CsScO2 in R-3m / DFT-PBEsol / calculated band gap Eg 2.1 eV